First-principles data

formula; symmetry; functional; Hill shear modulus [GPa]; VRH Young's modulus [GPa]; Poisson's ratio (Voigt–Reuss–Hill average); longitudinal wave speed c_L in a polycrystal [km s⁻¹]; shear sound speed (polycrystalline) [km s⁻¹]; Debye temperature from elastic wave velocities [K]
orthorhombic LaZnGa; Ima2; MACE-MPA-0 (machine-learned potential); 30.73; 77.12; 0.255; 3.746; 2.149; 250.7